First-principles data

CaPt4In2Sn (R-3m), on the lattice of CaAu4In2Sn by BLYP (remark: doubtful) -> mean density of states in a window of roughly ±0.2 eV centred on E_F 0.386 states/eV per atom
tetragonal Ta5Mn4Ni (P4/mmm) by WC -> mean density of states in a window of roughly ±0.2 eV centred on E_F 0.622 states/eV per atom
trigonal SrLaPt2P2 (P-3m1) by r2SCAN meta-GGA -> mean density of states in a window of roughly ±0.2 eV centred on E_F 0.197 states/eV per atom
SrTiH4 (R-3m), at 6 GPa by DFT (PBEsol) -> mean density of states in a window of roughly ±0.2 eV centred on E_F 0.334 states/eV per atom
cubic TaIr2 (Fd-3m) by BLYP -> mean density of states in a window of roughly ±0.2 eV centred on E_F 1.212 states/eV per atom
cubic CuIn3 (Pm-3m) by DFT (PBEsol) -> mean density of states in a window of roughly ±0.2 eV centred on E_F 0.443 states/eV per atom, mean Fermi speed 12.72 10⁵ m/s, total energy with respect to the P3m1 structure 75.94 meV atom⁻¹
LaNi (Cmcm), -1% biaxial strain in the (001) plane by DFT (PBEsol) -> mean density of states in a window of roughly ±0.2 eV centred on E_F 0.814 states/eV per atom, mean Fermi speed 4.027 10⁵ m/s, total energy per atom referenced to zero strain 0.816 meV atom⁻¹, mean biaxial stress (tension positive) -0.536 GPa
hexagonal Nb5Ta (P-62m) by r2SCAN meta-GGA -> mean density of states in a window of roughly ±0.2 eV centred on E_F 1.292 states/eV per atom
TiCo2Zn3 (Cmmm), on the lattice of MnCo2Zn3 by DFT (PBEsol) -> mean density of states in a window of roughly ±0.2 eV centred on E_F 0.810 states/eV per atom
cubic AuBiF6 (Fm-3m) by DFT-LDA -> mean density of states in a window of roughly ±0.2 eV centred on E_F 0.427 states/eV per atom
Ba2CoCuN (P4/mmm) by DFT (PBEsol) -> mean density of states in a window of roughly ±0.2 eV centred on E_F 0.456 states/eV per atom, polycrystalline shear modulus in the Voigt-Reuss-Hill approximation 31.49 GPa, E_Hill 81.18 GPa, stiffness matrix element C11 111.0 GPa, stiffness matrix element C12 25.66 GPa, stiffness matrix element C13 20.24 GPa
UNi4In (F-43m) by DFT (PBEsol) -> mean density of states in a window of roughly ±0.2 eV centred on E_F 1.516 states/eV per atom, spin polarization around the Fermi energy 25.19 %, largest atomic spin magnetic moment 0.245 Bohr magnetons
hexagonal MnRhP (P-62m) by r2SCAN meta-GGA -> mean density of states in a window of roughly ±0.2 eV centred on E_F 0.423 states/eV per atom, spin polarization around the Fermi energy -40.97 %, polycrystalline shear modulus in the Voigt-Reuss-Hill approximation 76.11 GPa, E_Hill 198.0 GPa, stiffness matrix element C11 279.2 GPa, stiffness matrix element C12 135.4 GPa
orthorhombic IrPtCu2Al2 (Fmm2) by DFT (PBEsol) -> mean density of states in a window of roughly ±0.2 eV centred on E_F 0.506 states/eV per atom
rhombohedral Fe6IrGa (R-3m) by HSE06 hybrid DFT -> mean density of states in a window of roughly ±0.2 eV centred on E_F 0.223 states/eV per atom, spin polarization around the Fermi energy 19.70 %, largest atomic spin magnetic moment 3.278 Bohr magnetons
trigonal In4NPSb2 (P3m1) by TASK -> mean density of states in a window of roughly ±0.2 eV centred on E_F 0.115 states/eV per atom